DFT results

Ru(CH2CHCHCH2)(PhEt) adsorbed on Ru(0001) precovered with 7.5 O per nm², 1.59 nm² cell, PhEt: ethylbenzene by rev-vdW-DF2 (remark: an adsorbate's ring lies on the surface, and has nearly left its metal; an adsorbed state may be short-lived) → shortest bond from adsorbate Ru to surface Ru 2.49 Å, shortest bond from adsorbate H to surface Ru 1.92 Å, shortest bond from adsorbate C to surface Ru 2.19 Å, longest Ru-C bond length within the adsorbate 2.21 Å, longest C-C bond length within the adsorbate 1.54 Å, C-H bond length within the adsorbate 1.15 Å
Ru(EtCp)2 adsorbed on Al-terminated RuAl(100) precovered with 22.3 Ru per nm², slab cell with a surface area of 1.61 nm² by rev-vdW-DF2 (remark: an adsorbate's ring lies on the surface, and has nearly left its metal; it may split as it lands; the search may have missed a lower arrangement of the layer) → shortest bond from adsorbate Ru to surface Ru 2.47 Å, shortest bond from adsorbate C to surface Ru 2.10 Å, shortest bond from adsorbate H to surface Ru 1.91 Å, longest C-C bond length within the adsorbate 1.53 Å, C-H bond length within the adsorbate 1.19 Å, longest Ru-C bond length within the adsorbate 2.11 Å